DFT results

When chromium tungsten nitride (CrWN₂) (space group No. 189) is calculated with MACE-MPA-0 (machine-learned potential), the mean atomic volume is 9.1 Å³ per atom.

We ran PBE on NaSc2AuO4 (space group C2/m) and found that its d_min(Sc–first shell) is 2.087 Å and its largest Sc–ligand distance in the first coordination shell is 2.203 Å.